Calculated properties

Crystal; Space group; Case; Functional; Remark; Result
grain-boundary Pt in fcc Rh, S11 (113)[1-10] symmetric tilt boundary; -; solute concentration at the boundary of 1 atom/0.84 nm²; DFT (r2SCAN); this method missed its lab check; lowest segregation energy, referenced to a substitutional site in bulk Rh (negative values favour segregation) -0.11 eV
Ta₁/h-BN monolayer (single adatom); -; -; transition-state theory on r2SCAN+rVV10; "this method missed its lab check on barriers; assumes that the spin changes freely along the path; functionals disagree on its spin"; "hopping rate per path in the easiest direction at 25 °C 4.1e+08 s⁻¹; hopping rate per path in the easiest direction at 100 °C 1.7e+09 s⁻¹; hopping rate per path in the easiest direction at 250 °C 8.5e+09 s⁻¹; hopping rate per path in the easiest direction at 400 °C 2.1e+10 s⁻¹"
[TiO(C6H5O3)(OH)3]²⁻ dianion in the aqueous phase; -; "distorted octahedral, singlet, ligand bound by 1 carbonyl O and 1 phenolic O; ligand, in any protonation state: maltolate"; B3LYP-D4/C-PCM with no outer waters; -; "distance from the most positive H to its bonded O atom 0.967 angstrom; zero-point energy (ZPE) 371.8 kJ mol⁻¹; CN_Ti 6"
cubic Ga3AlP4; P-43m, cubic; Al-site Ni (NiAl), ordered alloy; DFT (r2SCAN); -; "Bader charge of the Ni atom in charge state 0 0.45 e; Bader charge of the Ni atom in charge state -1 0.42 e; Bader charge of the Ni atom in charge state -2 0.24 e"
gas-phase protolysis Ti(NH2)CpCl2 + NH3 → Ti(NH2)2CpCl + HCl; -; -; r2SCAN-D4//ωB97X-D3(BJ); the same calculation in ωB97M-V missed its lab check on activation energies; enthalpy of the singlet transition state for step 1 of 2 relative to the separated reactants at 298 K 50.4 kJ mol⁻¹
single V adatom on uncoated TaC(100); -; -; r2SCAN+rVV10; -; "shortest interatomic distance to C at the equilibrium adsorption site (lowest in energy) 1.93 angstrom; perpendicular height over the clean surface's highest atom, in the most favorable site 1.86 angstrom; Bader charge q in the most favorable site 0.46 e; abs(ms) of the adatom from Hirshfeld partitioning, lowest-energy adsorption site 2.84 μB"
HfO2; Pca21; Si on Hf's site next to Zr on Hf's site, charge +1, spin 1/2, about C1 symmetry, nucleus: Hf with 7 O at 2.01 to 2.48 Å, 2.48 Å from the atom with the most spin; DD-PBE0 on HSE06 geometries; "the electron may be partly the host's own; the isotropic part lacks core polarization"; "isotropic component of the ¹⁷⁷Hf hyperfine tensor -3.80 MHz; axial part (A∥ − A_iso)/2 of the ¹⁷⁷Hf hyperfine tensor 0.14 MHz"
AlP (F-43m) with Sn on 3.12% of the Al sites (7.6×10²⁰ cm⁻³); -; periodic array of neutral dopants, at the undoped r2SCAN lattice, no spin-orbit coupling; DFT (r2SCAN); the same calculation in HSE06 missed its lab check; "Fermi level with the valence band maximum set to zero 2.251 eV; electron conductivity effective mass 0.439 mₑ; bare plasma frequency ωp 1.54 eV"
H3PO4-mediated splitting of the Hf–O bond in the HfF3-OSi(OH)3 cluster model of hafnium silicate in aqueous media; -; 3 extra explicit H2O, [etchant] = 1 M, incoming ligand coordinates to the metal first; LC-ωPBE-D3(BJ)/SMD//B3LYP-D4; "this method missed its lab check; includes the metal's uptake of water; the metal may hold too few waters; forms with a further bridge, which can be much lower, were left out"; ΔG‡ of TS4 (Hf–O bond scission) measured from the separated reactants at 25 °C -56.5 kJ mol⁻¹
amorphous indium zinc oxide with an atomic In:Zn ratio of 5:1; -; In atom (bonded to 5 O at 2.04 to 2.23 Å) (the lower in coupling of 2 such), defect-free quenched configuration #5; DFT (r2SCAN); "such values missed their lab check, which had only other elements; a learned potential made the glass"; "¹¹⁵In C_Q 63 MHz; asymmetry ηQ of the quadrupole coupling tensor 0.64"
bare AlN(11-20); -; "reaction N2H4(g) → N2H3* + H* (dissociative adsorption; N2H3 goes to the Al atom and H to the N atom) at two bonded surface atoms (bare Al and bare N), simulation box cross-sectional area: 1.07 nm2"; r2SCAN+rVV10; -; "ΔZPE (adsorbed reactants → transition state) -0.08 eV; ZPE(TS) − ZPE(separated reactants) -0.03 eV; zero-point energy correction to the adsorption energy before reaction 0.05 eV; zero-point energy correction to ΔE_rxn (separated reactants → product) 0.06 eV"
aqueous cleavage of the Si-O bond of Si(CH3)(OH)2-OSiH3 (a cluster model of a low-k organosilicate) by acetic acid; -; associative pathway, 3 additional explicit waters, etchant concentration 1 mol/L; r2SCAN-D4/SMD//B3LYP-D4; this method missed its lab check; "ΔG‡ at 25 °C (maximum rise in G from the reactants or any prior minimum) 82.3 kJ mol⁻¹; log10(k_Eyring/s⁻¹) per bond at 25 °C with 1 mol/L etchant -1.6"
cubic Y2O3; -; Ge–H complex (Ge_Y–H_i), charge -1, spin 1/2, on the Y site with 6 O at a mean 2.28 Å, about C1 symmetry, nucleus: O with 3 Y at 2.17 to 2.24 Å, 3.18 Å from the atom with the most spin; DD-PBE0 on HSE06 geometries; this charge is never the stable one; "a_iso(¹⁷O) -9.88 MHz; anisotropic ¹⁷O hyperfine coupling constant b (A∥ = a + 2b) -2.72 MHz; ¹⁷O nuclear quadrupole coupling e²Qq/h 0.78 MHz; Voronoi spin population of the atom 0.020 electrons"
Si3H8* → SiH3SiHSiH3* + H* on Ni/Si-terminated NiSi(111) with 8.6 preadsorbed CO per nm²; -; slab area 1.16 × 10⁻¹⁴ cm² per cell; rev-vdW-DF2; "not checked against measurements; the surface itself rearranges; the layer rearranges into a higher form than its reference, and a lower one may exist"; reaction energy E_rxn, non-interacting separate adsorbates 0.28 eV
α-cristobalite SiO2(101) with 4.9 single silanols per nm²; -; "band of the bend of OH bonded to Si (mixed with the Si-O stretch of OH bonded to Si; the lower in wavenumber of 2 such; 3 modes per cell) at the reacting site after the step O-H* + Hf(OiPr)4 → O-Hf(OiPr)3* + iPrOH, 1.6 nm² cell"; r2SCAN+rVV10; "not checked against measurements; the product may have lower forms"; surface-normal component of the infrared intensity per cell 180 km/mol
4H-SiC; P63mc; P on C's site next to interstitial O, 4H polytype, charge 0, spin 1/2, on the quasi-cubic site of C, about C1 symmetry, nucleus: C with 4 Si at 1.84 to 1.89 Å, 1.87 Å from the atom with the most spin; r2SCAN on HSE06 geometries; "this charge is never the stable one; probably depends on the cell's size; sensitive to the k-mesh; rough, as it's sensitive to the k-mesh; in a test radical the isotropic part was over 25% off the all-electron value"; "¹³C Fermi contact term a 58.4 MHz; anisotropic ¹³C HFC A_aniso (A∥ = A_iso + 2A_aniso) 0.82 MHz"